- gas-phase ion-pair formation e⁻ + Hf(OMe)4(py) → Hf(OMe)3(py)⁺ + OCH3⁻ + e⁻, py: pyridine: ωB97M-V//ωB97X-D3(BJ) (remark: not checked against measurements) thermochemical threshold energy at 0 K 7.39 eV
- gas-phase dissociative ionization e⁻ + Hf(vinyl)(NMe2)3 → Hf(NMe2)3⁺ + C2H3 + 2 e⁻: ωB97M-V//ωB97X-D3(BJ) (remark: not checked against measurements) thermochemical threshold energy at 0 K 9.20 eV
- the gas-phase dissociative ionization e⁻ + TiCl3(dmae) → TiCl3⁺ + dmae + 2 e⁻, dmae: 2-dimethylaminoethoxo: PBE0-D3(BJ)//ωB97X-D3(BJ) (remark: not checked against measurements) thermochemical threshold energy at 0 K 13.15 eV
- gas-phase ion-pair formation e⁻ + P(NMe2)2 → P(NMe2)⁻ + NMe2⁺ (rearranged) + e⁻: B2GP-PLYP-D3(BJ)//ωB97X-D3(BJ) (remark: not checked against measurements) thermochemical threshold energy at 0 K 7.90 eV
- gas-phase dissociative electron attachment e⁻ + ScEt3 → ScEt2⁻ + C2H5: ωB97M-V//ωB97X-D3(BJ) (remark: not checked against measurements) thermochemical threshold energy at 0 K 2.16 eV
- the gas-phase dissociative electron attachment e⁻ + Fe(chd)(CO)3 → Fe(chd)(CO)2⁻ + CO, chd: 1,3-cyclohexadiene: r2SCAN-D4//ωB97X-D3(BJ) (remark: not checked against measurements; the double hybrid and the other functionals disagree) thermochemical threshold energy at 0 K 0.41 eV
- gas-phase dissociative ionization e⁻ + BMe2(NiPr2) → BMe2 + NiPr2⁺ (rearranged) + 2 e⁻: PBE0-D3(BJ)//ωB97X-D3(BJ) (remark: not checked against measurements) thermochemical threshold energy at 0 K 9.55 eV
- gas-phase ion-pair formation e⁻ + SbCl2(NEt2) → SbCl(NEt2)⁺ + Cl⁻ + e⁻: ωB97M-V//ωB97X-D3(BJ) (remark: not checked against measurements) thermochemical threshold energy at 0 K 6.59 eV
- gas-phase dissociative electron attachment e⁻ + Zr(NHMe)(NMe2)3 → Zr(NMe2)3⁻ + NHMe: PBE0-D3(BJ)//ωB97X-D3(BJ) (remark: not checked against measurements) thermochemical threshold energy at 0 K 3.76 eV
- the gas-phase dissociative ionization e⁻ + NbCl4(SMe) → NbCl4 + SMe⁺ (rearranged) + 2 e⁻: ωB97M-V//ωB97X-D3(BJ) (remark: not checked against measurements) thermochemical threshold energy at 0 K 9.74 eV
- gas-phase dissociative electron attachment e⁻ + MnCp(CO)(CNMe) → Mn(CO)(CNMe) + Cp⁻, CNMe: methyl isocyanide: ωB97M-V//ωB97X-D3(BJ) (remark: not checked against measurements; a ground state's spin is unsure) thermochemical threshold energy at 0 K 1.96 eV
- the gas-phase dissociative ionization e⁻ + NbCl5(py) → NbCl5 + pyridine⁺ + 2 e⁻, py: pyridine: ωB97M-V//ωB97X-D3(BJ) (remark: not checked against measurements) thermochemical threshold energy at 0 K 10.27 eV
- the gas-phase dissociative electron attachment e⁻ + TeMe(NHtBu) → TeMe⁻ + NHtBu: r2SCAN-D4//ωB97X-D3(BJ) (remark: not checked against measurements) thermochemical threshold energy at 0 K 0.23 eV
- Cr(CO)3(PH3)⁻ + CO channel of dissociative attachment to Cr(CO)4(PH3) in the gas phase: PBE0-D3(BJ)//ωB97X-D3(BJ) (remark: not checked against measurements; the double hybrid and the other functionals disagree) thermochemical threshold energy at 0 K 0.51 eV
- electron-impact fragmentation of TeH(NiPr2) gas into the cation Te(NiPr2)⁺ and the atomic anion H⁻: PBE0-D3(BJ)//ωB97X-D3(BJ) (remark: not checked against measurements; a ground state's spin is unsure) thermochemical threshold energy at 0 K 8.88 eV
- the gas-phase dissociative electron attachment e⁻ + BMe2(NC4H8) → BMe2⁻ + NC4H8, ligand: pyrrolidino: B2GP-PLYP-D3(BJ)//ωB97X-D3(BJ) (remark: not checked against measurements) thermochemical threshold energy at 0 K 5.33 eV